SrPdGa3 in Cmcm, crystal structure from r2SCAN, cell edges c, a, b in order of increasing length; r2SCAN; ballistic conductance per area (across the (001) plane) 0.375 ×10¹⁵ S/m²; ballistic conductance per area (across the (100) plane) 0.360 ×10¹⁵ S/m²; ballistic conductance per area (across the (010) plane) 0.290 ×10¹⁵ S/m²; ballistic conductance per area (across the (110) plane) 0.352 ×10¹⁵ S/m²; ballistic conductance per area (across the (101) plane) 0.369 ×10¹⁵ S/m²; ballistic conductance per area (across the (011) plane) 0.365 ×10¹⁵ S/m²